Calculated properties

At the RPBE on r2SCAN geometries level, Nb substituting for Ru in amorphous Ru₈₀P₂₀ (site-averaged) (remark: not checked against measurements; a learned potential made the glass; sites were chosen for an easy hop of the host's atom) shows a binding energy to a neighbouring Ru vacancy (positive if they attract) of 0.19 eV and a barrier to hop into a neighbouring Ru vacancy of 0.43 eV.
At the PBEsol on r2SCAN geometries level, Ge substituting for Ru in amorphous Ru₈₀P₂₀ (site-averaged) (remark: not checked against measurements; a learned potential made the glass; sites were chosen for an easy hop of the host's atom) shows a binding energy to a neighbouring Ru vacancy (positive if they attract) of 0.32 eV and a barrier to hop into a neighbouring Ru vacancy of 0.40 eV.
At the RPBE on r2SCAN geometries level, Ag substituting for Ru in amorphous Ru₇₂B₂₈ (site-averaged) (remark: not checked against measurements; a learned potential made the glass; some hops differ from the host atom's; sites were chosen for an easy hop of the host's atom) shows a binding energy to a neighbouring Ru vacancy (positive if they attract) of 0.43 eV.
At the PBEsol on r2SCAN geometries level, In on Ru's site in amorphous Ru72B28 (mean over sites) (remark: not checked against measurements; a learned potential made the glass; some hops differ from the host atom's; sites were chosen for an easy hop of the host's atom) shows a binding energy to a neighbouring Ru vacancy (positive if they attract) of 0.63 eV.